## CsI3 [Pnma], (001) surface, 15.7 Å film
PW91 results
electron affinity: 4.3 eV

## CaO, (001)-oriented film, thickness ~14 Å, Mg replacing the outermost Ca atoms
PBE results
electron affinity: 2.7 eV

## B2CSe, 2D sheet
PBE0@PBE results
remark: doubtful
electron affinity: 3.0 eV

## MgBeO2 (11-20) [P3m1, No. 156], film thickness 4.5 Å
HSE06@PBE results
electron affinity: 1.9 eV